First-principles data

Within HISS, a silicon dangling bond with two O back-bonds and one Si back-bond near the SiO2/Si(111) interface (1.4 Å into the amorphous SiO2 from interface 1, total charge 0, reaction: Si-H + H′2 → Si-H′ + HH′) (remark: one path at one site in one model; the same calculation in HSE06 missed its lab check) is found to have an energy of the initial state with respect to a lone neutral passivated site and a free H2 molecule of 0.16 eV, a ΔETS relative to a lone neutral passivated DB and H2 gas of 2.38 eV and a final-state energy minus the summed energies of the separate neutral passivated site and gas-phase H2 molecule of 0.16 eV.